We ran scalar-relativistic Hartree-Fock on the cobalt–cadmium neutral-atom pair in isolation (collision: head-on, energy: CM frame, electronic state: lowest found) (remark: not checked against measurements) and found that its minimum approach distance at an energy of 3 eV is 2.118 Å, its minimum approach distance at an energy of 10 eV is 1.716 Å, its minimum approach distance at an energy of 30 eV is 1.410 Å, its minimum approach distance at an energy of 100 eV is 1.100 Å, its minimum approach distance at an energy of 300 eV is 0.840 Å and its minimum approach distance at an energy of 1000 eV is 0.611 Å.